Simulation summary

According to HSE06, AgInTe2 [I-42d, #122] has a calculated band gap E_g of 0.99 eV. In experiments on it, the band gap is 1.0 eV (approximate).